Calculated properties

According to PBEsol on HSE06 geometries, a sulfur substitutional on oxygen (S_{O}) in monoclinic ZrO2 (charge -1, spin 1/2, on the O site with 3 Zr at a mean 2.09 Å, about C1 symmetry, nucleus: Zr with 7 O at 2.06 to 2.30 Å, 5.63 Å from the atom with the most spin) (remark: not checked against measurements) has a quadrupole coupling eQVzz/h of ⁹¹Zr of -24.5 MHz.